Calculated properties

Cr2Se2ClI in Pmm2, (001) plane strained biaxially by +2% | r²SCAN+rVV10 | longest distance from I to its first shell of neighbours: 2.696 Å | strain normal to the (001) plane: -2.035 %
CoI3 in C2/m, uniaxial [010] strain of -1.6% | r²SCAN+rVV10 | longest distance from I to its first shell of neighbours: 2.593 Å | mean transverse strain: 0.288 %
Bi2InS4I in C2/m, (001) plane strained biaxially by +3% | r²SCAN | longest distance from I to its first shell of neighbours: 4.380 Å | strain normal to the (001) plane: -1.642 %
ScOI in C2/m, (100) plane strained biaxially by -1% | HSE06+D3 | longest distance from I to its first shell of neighbours: 4.383 Å | strain normal to the (100) plane: 0.533 %